Calculations on Ir5 Ru1(110) (space group P4/mmm) (slab thickness = 3.8 Å) with PET-OMat-S (machine-learned potential) yield a γ$_{surf}$ of 2.9 J m⁻².
With PET-OMat-S (machine-learned potential), we obtain for Mn substituting for Co (next to 4 Co and 8 Pt) in Co3 Fe1 Pt4 (space group I4/mmm) (substituted fraction x = 1/12) a substitution energy of -0.6 eV.